Computed values

Calculations on monoclinic ZnPb2O2Br2 (space group C2/m) with DFT (LDA) yield a lowest ω_opt(Γ) (< 0 if imaginary) of 61.61 1/cm.

With DFT (LDA), we obtain for CdI2-type nickel(IV) oxide (uniaxial strain ∥ [1-100]: +1.6%, transverse dimensions constant) (remark: doubtful: it relaxed to a cell whose proportions differ from the given one's by over 8%) a lowest ω_opt(Γ) (< 0 if imaginary) of 502.8 1/cm.

With SevenNet-l3i5 (machine-learned potential), we obtain for rhombohedral In2GaRbCl6 (space group R3) (lattice parameters set to RbScIn2Cl6 values) a lowest ω_opt(Γ) (< 0 if imaginary) of 28.38 1/cm.

With HSE12s, we obtain for tetragonal V2YGe2 (space group I4/mmm) a lowest ω_opt(Γ) (< 0 if imaginary) of 140.0 1/cm.